formula & case & functional & remark & initial-state O 1s binding energy relative to the average for oxygen in the defect-free film [eV] & O 1s binding energy shift without final-state effects, relative to the same atom in the absence of the defect [eV] \\
\hline
InGaZnO$_{4}$ in a low-density amorphous state at 4.75 g/cm³ & O atom (neighbours Ga at 1.86 Å (which has 4 O), Ga at 1.92 Å (4 O), In at 2.10 Å (5 O); 2.63 Å from the defect) at an O vacancy holding one H (charge +1; as H on metal; the missing O was bonded to 1 In, 2 Ga and 1 Zn; nearest metals Ga at 1.9 Å, Ga at 2.2 Å, In at 2.3 Å, Zn at 2.5 Å and Ga at 3.0 Å) & r²SCAN & not checked against measurements; a learned potential made the glass; without the cell's charged background, about 0.2 eV higher per unit of positive charge; with the core hole its sign may differ & 0.44 & 0.56 \\